compound & case & method & remark & ⟨d⟩ of the stretching bonds [Å] \\
\hline
α-cristobalite SiO2(101) with 4.9 single silanols per nm² & band of the C-H stretch of CH3 bonded to C (mixed with the antisymmetric C-H stretch of CH2 bonded to C and Zn; one mode per cell) at the reacting site after the step Hf-O-H* + ZnEt2 → Hf-O-ZnEt* + C2H6 (earlier: HfCl4 binds at O-H and loses Cl as HCl, then H2O replaces the grafted group's Cl with OH, releasing HCl (three times)), 1.6 nm² cell & DFT-PBEsol & another conformer than in r2SCAN+rVV10; the product may have lower forms & 1.104 \\